{"compound": "gas-phase dissociation YH(NEtMe)2 → YH(NEtMe) + NEtMe", "method": "B2GP-PLYP-D3(BJ)//ωB97X-D3(BJ)", "remark": "not checked against measurements", "BDE(0 K) [eV]": 3.72}
{"compound": "amorphous HfO2 surface with F at an areal density of 6.7 atoms/nm²", "system": "Br atom (bonded to Hf of the surface) of reacted HBr (split into Br (on Hf) and H (on O)), surface concentration Γ = 0.84 nm⁻²", "method": "PBEsol ΔSCF on r²SCAN+rVV10 geometries", "remark": "its lab check passed, but had no case like this; one small patch, and a learned potential made the glass; the surface is metastable, as it has a lower form; other products may be lower", "Br 3d5/2 core ionization energy (relative to the vacuum level of the surface with no adsorbate, calibrated using one experimental peak) [eV]": 73.65}